{"formula": "L10 NbIr", "xc": "r²SCAN + SOC", "remark": "not checked against measurements; the lattice has imaginary phonons at 295 K in one or more functionals", "Fermi surface area summed over both spins [Å⁻²]": 50.7, "mean Fermi velocity [×10⁵ m/s]": 7.17, "density of states at the Fermi level [states/(eV atom)]": 0.767}
{"formula": "amorphous In2O3", "case": "O atom (bonded to 3 In; 2.31 Å from the defect) at interstitial H (charge -1; as H on metal; nearest metals In at 1.8 Å, In at 1.9 Å, In at 2.8 Å, In at 2.9 Å and In at 3.5 Å)", "xc": "r²SCAN", "remark": "such values missed their lab check; a learned potential made the glass; usually not the lowest form at this charge", "quadrupole coupling C_Q of ¹⁷O [MHz]": 4.70, "field-gradient asymmetry η": 0.66}
{"formula": "monoclinic ZrO2", "sg": "P21/c", "case": "Ge on Zr's site next to N on O's site, charge -1, on the O site with 4 Zr at 2.15 to 2.27 Å, atom: Ge with 3 O at 1.81 to 1.91 Å and 1 N at 1.87 Å, part of the defect", "xc": "r²SCAN ΔSCF", "remark": "such values missed their lab check", "core-level Ge 2p binding-energy shift (relative to Ge on Zr's site at charge 0) [eV]": -0.45, "initial-state part of the Ge 2p shift (relative to Ge on Zr's site at charge 0) [eV]": -0.30, "final-state (screening) part of the Ge 2p shift (relative to Ge on Zr's site at charge 0) [eV]": -0.15}
{"formula": "monoclinic HfO₂", "case": "Si_Hf-Ba_Hf pair, C1-symmetric defect with net charge -2", "xc": "PBEsol at r²SCAN's lattice", "mean distance from Si to 2 O neighbours (for the defect's Si) [Å]": 1.672}